{"compound": "diamond-cubic germanium", "space_group": "Fd-3m", "system": "complex formed by a substitutional indium impurity and interstitial hydrogen, at the measured lattice, charge 0, Cs symmetry, local vibrational mode: the 3rd highest of 3, a bend or wag of H across its bonds to Ge and In", "method": "RPBE", "remark": "the cell may be too small", "harmonic frequency calculated in the 64-atom host supercell with one k-point [cm⁻¹]": 379}
{"compound": "surface reaction cyclo[CH2CH2CH2CH2CHCH](ads) → cyclo[CH2CH2CH2CHCHCH](ads) + H(ads) on tetragonal WSi2(112) (Si termination)", "method": "rev-vdW-DF2", "remark": "this method missed its lab check", "forward activation barrier from the adsorbed reactant [eV]": 0.64, "apparent activation barrier, referenced to the gas-phase reactant [eV]": -0.73}
{"compound": "rutile TiO2 with 2 Sc_Ti and 1 V_O per 8-f.u. cell", "system": "single-domain epitaxial (110) film at 0 K, biaxial strain of +2%, fixed cell, most stable of the arrangements tested, Cm phase, ideal rutile frame with a ≤ b", "method": "PBEsol", "remark": "the same calculation in r2SCAN+rVV10 missed its lab check; functionals disagree on whether it's polar; for one orientation of the dopants; the cell is polar, so this may be a frozen ferroelectric's response; undoped rutile TiO2 comes out much too soft", "Tr(ε_static)/3": 105, "static relative permittivity along the film normal": 23.8, "static εr (E ∥ a)": 125, "static permittivity in the b direction": 129, "static relative permittivity along the c axis": 60.5}
{"compound": "a free-standing (10-10) film of 2 cation layers cut from wurtzite (P63mc) AlN", "system": "bare", "method": "r²SCAN+rVV10", "remark": "not checked against measurements; it may have no barrier to the lower form; only metastable", "average Bader charge on the cations of cation plane 1, counting inwards from the surface (mean of the two sides) [e]": 2.38}
{"compound": "rutile TiO2 with 2 Al_Ti and 1 V_O per 24-f.u. cell", "system": "lowest arrangement found, stress-free, space group Amm2, the ideal rutile cell's axes a ≤ b, single domain at 0 K and fixed strain", "method": "r²SCAN+rVV10 with PBEsol's Born charges and ε∞", "remark": "this method missed its lab check; functionals disagree over twofold along one direction; functionals disagree on whether it's polar; the cell is polar, so this may be a frozen ferroelectric's response; undoped rutile TiO2 comes out much too soft", "Tr(ε_static)/3": 219, "static εr (E ∥ a)": 128, "static permittivity in the b direction": 128, "static relative permittivity along the c axis": 399}
{"compound": "rutile cell of 8 TiO2 formula units in which 1 Al and 1 Ta occupy Ti sites", "system": "most stable configuration found, pseudomorphic (110) film on RuO2, Cm symmetry, parent rutile axes a ≤ b, monodomain, 0 K, fixed strain", "method": "r²SCAN+rVV10 with its own Born charges and ε∞", "remark": "this method missed its lab check; for one orientation of the dopants; the cell is polar, so this may be a frozen ferroelectric's response; undoped rutile TiO2 comes out much too soft", "static εr (E ∥ a)": 88.8, "static permittivity in the b direction": 88.8, "static relative permittivity along the c axis": 143}
{"compound": "Al(C2H5)2(EtCp) adsorbed on Al/Ir-terminated IrAl(110)", "method": "rev-vdW-DF2", "remark": "this method missed its lab check on binding energies", "harmonic free energy of adsorption at 10 Pa and 200 °C [eV]": -1.64, "harmonic free energy of adsorption at 10 Pa and 300 °C [eV]": -1.28, "harmonic free energy of adsorption at 10 Pa and 400 °C [eV]": -0.93}
{"compound": "erbium-doped zinc blende GaN, 25 at.% on the cation sublattice", "system": "zero external stress, random alloy modelled by one Ga36Er12N48 SQS", "method": "r²SCAN+rVV10", "effective coordination number of gallium": 4.0, "average bond length of Ga [Å]": 1.967, "effective coordination number of erbium": 4.0, "average bond length of Er [Å]": 2.195, "effective coordination number of nitrogen": 3.7, "average bond length of N [Å]": 1.998}
{"compound": "cubic calcium fluoride", "system": "copper at the calcium position", "method": "r2SCAN", "remark": "this charge state isn't settled", "dNN(Cu–F) at q = +3 [Å]": 1.87, "Cu displacement from the ideal lattice site, charge state +3 [Å]": 0.44, "dNN(Cu–F) at q = +2 [Å]": 1.91, "Cu displacement from the ideal lattice site, charge state +2 [Å]": 0.48, "dNN(Cu–F) at q = +1 [Å]": 1.97, "Cu displacement from the ideal lattice site, charge state +1 [Å]": 0.01}
{"compound": "planar-constrained hexagonal h-GaN with 4.17% of the cations replaced by In", "system": "zero external stress, random alloy modelled by one Ga46In2N48 SQS", "method": "PBEsol", "remark": "not checked against measurements", "a-axis lattice constant [Å]": 3.323, "c-axis lattice parameter [Å]": 4.745}
{"compound": "H:Si0.5Ge0.5(100)-(2×1) with both atoms of every dimer singly H-terminated", "system": "surface Si atom (bonded to H, Si and Ge, and to Si of the adsorbate; 0.1 Å above the adsorbate-free surface's top heavy atom) beside reacted SiCl2 (inserted into a surface Ge-Si bond), coverage 0.82 × 10¹⁴ cm⁻²", "method": "HSE06 ΔSCF on r²SCAN+rVV10 geometries", "remark": "its lab check passed, but had no case like this; one random arrangement of the alloy; other products may be lower", "Si 2p3/2 XPS peak position on a binding-energy scale zeroed at the adsorbate-free surface's vacuum level and calibrated with one measured line [eV]": 104.19, "binding energy offset of the silicon 2p3/2 photoemission peak from the substrate's own peak [eV]": 0.19}
{"compound": "pair of neutral Cl and Br atoms in vacuum", "system": "lowest-energy state found, classical scattering from the repulsive branch, as a function of c.m. collision energy", "method": "scalar-relativistic ωB97M-V", "remark": "not checked against measurements", "cross section for momentum transfer at an energy of 100 eV [Å²]": 3.89, "cross section for momentum transfer at an energy of 300 eV [Å²]": 2.31, "cross section for momentum transfer at an energy of 1000 eV [Å²]": 1.11, "cross section for momentum transfer at an energy of 3000 eV [Å²]": 0.532}
{"compound": "LaPtGa", "space_group": "Pnma", "system": "at the r2SCAN equilibrium geometry, lattice constants ordered b < a < c", "method": "r²SCAN + spin-orbit coupling + Boltzmann transport with a constant mean free path", "remark": "not checked against measurements", "transverse orbital magnetoresistance Δρ/ρ at Bλ = 100 T nm (averaged over three axes) [%]": 3.7, "transverse orbital magnetoresistance Δρ/ρ at Bλ = 1000 T nm (averaged over three axes) [%]": 78, "three-axis-averaged longitudinal orbital magnetoresistance at Bλ = 100 T·nm [%]": 1.4, "three-axis-averaged longitudinal orbital magnetoresistance at Bλ = 1000 T·nm [%]": 26}
{"compound": "amorphous multicomponent oxide with In, Ga and Zn cations in a mole ratio of 3:2:1", "system": "In atom (neighbours O at 2.02, 2.06, 2.15 and 2.17 Å; H at 2.40 Å; nearest metal In at 3.20 Å; 2.4 Å from the defect) at an O vacancy holding one H (charge 0; as H on metal; the missing O was bonded to 2 In, 1 Ga and 1 Zn; nearest metals Ga at 1.9 Å, In at 2.4 Å, Zn at 2.5 Å, In at 2.6 Å and In at 3.6 Å)", "method": "LAK on r²SCAN geometries", "remark": "not checked against measurements; a learned potential made the glass; it may ionize in a larger cell; the isotropic part lacks core polarization; this form is never the stable one in HSE06", "¹¹⁵In Fermi contact hyperfine coupling [MHz]": 39.9, "principal ¹¹⁵In hyperfine coupling constant of least magnitude [MHz]": 32.8, "intermediate-magnitude principal value of the ¹¹⁵In hyperfine tensor [MHz]": 33.9, "principal ¹¹⁵In hyperfine coupling constant of greatest magnitude [MHz]": 53.0}
{"compound": "polar orthorhombic Hf0.5Zr0.5O2 whose cation sites are 12.5% Al and 6.25% Ge, with 3.12% of the O sites vacant to compensate", "system": "zero external stress, random alloy modelled by one Hf13Zr13Al4Ge2O62 SQS", "method": "LDA", "remark": "not checked against measurements; the cell is held, and may deform if free", "orientationally averaged ε∞": 5.01}
{"compound": "gas-phase ion-pair formation e⁻ + Fe(dmbd)(CO)2 → Fe(CO)2⁻ + dmbd⁺ + e⁻", "system": "dmbd: 2,3-dimethylbutadiene", "method": "PBE0-D3(BJ)//ωB97X-D3(BJ)", "remark": "not checked against measurements; a ground state's spin is unsure", "thermochemical threshold at 0 K [eV]": 9.28}